First-principles data

HSE predicts that Zr2VCo2Cu [P1, no. 1] (remark: doubtful: it includes the strain energy of another functional's geometry) has an energy relative to the C2/m order of -7.070 meV/atom.

LDA predicts that Li2TaO3 [C2/c, no. 15] (remark: doubtful: it includes the strain energy of another functional's geometry) has an energy relative to the C2/m order of 4.481 meV/atom.

HSE06+D3(BJ) gives Ta2SnS6 [P1] (P1 order) (remark: doubtful: it includes the strain energy of another functional's geometry) an energy relative to the C2/m order of 30.47 meV/atom.

HSE predicts that Cd5S2Se2Te [P1, no. 1] (Cm configuration, 47% heteroatomic pairs) (remark: doubtful: it includes the strain energy of another functional's geometry) has an energy relative to the C2/m order of 0.563 meV/atom.

HSE03 gives MgY2Zn2Cd2 [P-1, no. 2] (P-1 configuration, 29% heteroatomic pairs) (remark: doubtful: it includes the strain energy of another functional's geometry) an energy relative to the C2/m order of 17.70 meV/atom.

HSE06+D3 predicts that ZrICl [P-1, no. 2] has an energy relative to the C2/m order of 11.69 meV/atom.

r²SCAN+rVV10 predicts that PtSnSe3 [P1] (P1 order) has an energy relative to the C2/m order of 121.1 meV/atom.

r²SCAN predicts that IrSnTe4 [C2/m, no. 12] (P2/m configuration, 0% heteroatomic pairs) has an energy relative to the C2/m order of 42.29 meV/atom.